Computed values

transition-state theory on r2SCAN+rVV10 gives H2O adsorbed on a full inhibitor layer of aniline (bound by aniline + OH* → C6H6N* + H2O; 4.2 per nm²) on a-HfO2 slab with 6.7 surface OH per nm² (1.19 nm² supercell, gas pressure 10 Pa) (remark: this method missed its lab check on layers' densities and losses; one patch of a glass that a learned potential made) a log10 of the equilibrium fractional coverage of the molecular (non-dissociated) precursor state at 250 °C, ignoring its reactions of -2.4. rev-vdW-DF2//r2SCAN+rVV10 gives the reaction [C7H5O2]* + Ru(tmm)(CO)3 → [C7H5O2]Ru(tmm)(CO)2* + CO (Ru(tmm)(CO)3 = tricarbonyl(trimethylenemethane)ruthenium) at a full inhibitor layer of benzoic acid (bound by PhCOOH + OH* → C7H5O2* + H2O; 3.4 per nm²), less one molecule per cell, on amorphous SiO2 with 4.1 OH per nm² (1.45 nm² cell) (remark: not checked against measurements; an unconfirmed saddle; one patch of a glass that a learned potential made; the slab has a lower form) an apparent barrier (transition state vs. separated reactants) of 1.04 eV and a transition-state energy relative to the adsorbed state of 1.80 eV.